DFT-PBE run on SnSiO4 (Pmn21), (100) surface, 6.0 Å film finished: avg. NN distance rNN = 1.779 Å, geometric slab thickness excluding atomic radii = 6.099 Å, minimum nearest-neighbour distance = 1.646 Å
DFT-PBEsol run on TiIrSi2, (010) film, about 9 Å thick (on the ordered crystal's own axes), with Al for the outermost Si finished: avg. NN distance rNN = 2.402 Å, thickness t measured between outermost atomic centres = 9.116 Å, substituent–host nearest-neighbor distance in the film = 2.500 Å
DFT-PBE run on ordered PtGe₀.₅Si₀.₅ (010) surface (P2₁/m, no. 11), 3.7 Å thick film finished: avg. NN distance rNN = 2.457 Å, geometric slab thickness excluding atomic radii = 3.016 Å, minimum nearest-neighbour distance = 2.420 Å
DFT-PBEsol run on indium gallium aluminum nitride In₂GaAlN₄ (R3m, no. 160), (112̄0)-oriented surface, 8.3 Å thick film finished: avg. NN distance rNN = 1.957 Å, geometric slab thickness excluding atomic radii = 7.277 Å, minimum nearest-neighbour distance = 1.790 Å
PBE+D3(BJ) run on MoReS4 (C2/m), sheet, 1 layer finished: avg. NN distance rNN = 2.391 Å, thickness t measured between outermost atomic centres = 3.303 Å, a-axis length = 3.102 Å, cell parameter along the b axis = 5.493 Å
DFT-PBEsol run on gallium aluminum oxide GaAlO₃ (Pmn2₁, no. 31), (100)-oriented surface, 9.2 Å thick film finished: avg. NN distance rNN = 1.759 Å, geometric slab thickness excluding atomic radii = 8.154 Å, minimum nearest-neighbour distance = 1.713 Å
PBE+D3(BJ) run on Ge1 Se6 Sn2 (C2/m, no. 12), sheet, thickness 1 layer finished: avg. NN distance rNN = 2.641 Å, thickness t measured between outermost atomic centres = 3.246 Å, a-axis length = 3.749 Å, cell parameter along the b axis = 19.46 Å
DFT-PBE run on In2Ga2AlAs5 (R3m), (11-20) surface, 4.2 Å film finished: avg. NN distance rNN = 2.487 Å, geometric slab thickness excluding atomic radii = 2.930 Å, minimum nearest-neighbour distance = 2.419 Å
DFT-PBEsol run on collapsed tetragonal CaFe₂As₂ (101) surface (I4/mmm, no. 139), 3.7 Å thick film (remark: doubtful) finished: avg. NN distance rNN = 2.372 Å, geometric slab thickness excluding atomic radii = 3.398 Å, minimum nearest-neighbour distance = 2.249 Å
DFT-PBEsol run on LiMnAs (P4/nmm), (100) surface, 5.7 Å film (remark: not the ground state) finished: avg. NN distance rNN = 2.414 Å, geometric slab thickness excluding atomic radii = 4.349 Å, minimum nearest-neighbour distance = 2.305 Å
DFT-r2SCAN run on rock-salt AgCl (001) surface, 10.9 Å thick film finished: avg. NN distance rNN = 2.741 Å, geometric slab thickness excluding atomic radii = 8.491 Å, minimum nearest-neighbour distance = 2.714 Å
DFT-PBE run on TiNbC (P3m1), (11-20) surface, 4.6 Å film finished: avg. NN distance rNN = 2.049 Å, geometric slab thickness excluding atomic radii = 2.989 Å, minimum nearest-neighbour distance = 2.010 Å
DFT-PBE run on LiCa4GaAs4 (Cm), (010) surface, 6.4 Å film finished: avg. NN distance rNN = 2.658 Å, geometric slab thickness excluding atomic radii = 5.457 Å, minimum nearest-neighbour distance = 2.355 Å
DFT-PBE run on Al1 In1 P1 Sb1 (112̄0) surface (P3m1, no. 156), 4.3 Å thick film finished: avg. NN distance rNN = 2.463 Å, geometric slab thickness excluding atomic radii = 3.283 Å, minimum nearest-neighbour distance = 2.317 Å
DFT-PBE run on GaAlN2 (Cm), (010) surface, 7.9 Å film finished: avg. NN distance rNN = 1.871 Å, geometric slab thickness excluding atomic radii = 6.437 Å, minimum nearest-neighbour distance = 1.794 Å
DFT-PBE run on zinc-blende CdTe (F-43m), (110) surface, 9.4 Å film finished: avg. NN distance rNN = 2.816 Å, geometric slab thickness excluding atomic radii = 7.503 Å, minimum nearest-neighbour distance = 2.810 Å